Computed values

At the r2SCAN meta-GGA level, CoPt in P4/nmm shows an ε″ (interband, 0.5 eV) of 80, an ε″ (interband, 0.75 eV) of 63, an ε″ (interband, 1 eV) of 46, an ε″ (interband, 1.25 eV) of 37, an ε″ (interband, 1.5 eV) of 34 and an ε″ (interband, 2 eV) of 23.

At the r2SCAN meta-GGA level, PtAl8 in I4/mmm, No. 139 shows an ε″ (interband, 3 eV) of 15 and an ε″ (interband, 5 eV) of 4.7.

At the r2SCAN+rVV10 level, LiSn3I8 in R-3m shows an ε″ (interband, 3 eV) of 2.8 and an ε″ (interband, 5 eV) of 9.6.

According to r2SCAN+rVV10, La8GeAs3Se4 in R-3m, No. 166 has an ε″ (interband, 3 eV) of 6.8 and an ε″ (interband, 5 eV) of 7.8.

According to r2SCAN meta-GGA, WRh2Ir in Cmcm has an ε″ (interband, 0.5 eV) of 51, an ε″ (interband, 0.75 eV) of 48, an ε″ (interband, 1 eV) of 38, an ε″ (interband, 1.25 eV) of 31, an ε″ (interband, 1.5 eV) of 35 and an ε″ (interband, 2 eV) of 42.

At the r2SCAN meta-GGA level, La2PtGe2 in C2/m, No. 12 shows an ε″ (interband, 0.5 eV) of 42, an ε″ (interband, 0.75 eV) of 31, an ε″ (interband, 1 eV) of 20, an ε″ (interband, 1.25 eV) of 16, an ε″ (interband, 1.5 eV) of 17 and an ε″ (interband, 2 eV) of 16.

According to r2SCAN meta-GGA, SrMgPdZn in R3m has an ε″ (interband, 0.5 eV) of 60, an ε″ (interband, 0.75 eV) of 40, an ε″ (interband, 1 eV) of 25, an ε″ (interband, 1.25 eV) of 15, an ε″ (interband, 1.5 eV) of 9.7 and an ε″ (interband, 2 eV) of 5.2.

According to r2SCAN meta-GGA, AgAu7In2Sb2 in C2/m has an ε″ (interband, 0.5 eV) of 144, an ε″ (interband, 0.75 eV) of 87, an ε″ (interband, 1 eV) of 54, an ε″ (interband, 1.25 eV) of 38, an ε″ (interband, 1.5 eV) of 27 and an ε″ (interband, 2 eV) of 13.

According to r2SCAN meta-GGA, TiTaFe4 in F-43m, No. 216 has an ε″ (interband, 3 eV) of 18 and an ε″ (interband, 5 eV) of 10.

According to r2SCAN meta-GGA, Ca2Rh5Si4 in Fmmm, No. 69 has an ε″ (interband, 0.5 eV) of 46, an ε″ (interband, 0.75 eV) of 27, an ε″ (interband, 1 eV) of 22, an ε″ (interband, 1.25 eV) of 19, an ε″ (interband, 1.5 eV) of 16 and an ε″ (interband, 2 eV) of 12.

According to r2SCAN meta-GGA, ZrRhGa in Pnma, No. 62 has an ε″ (interband, 3 eV) of 17 and an ε″ (interband, 5 eV) of 8.8.

According to r2SCAN meta-GGA, Y3Mg3RhCu2 in P-62m, No. 189 has an ε″ (interband, 3 eV) of 9.2 and an ε″ (interband, 5 eV) of 3.9.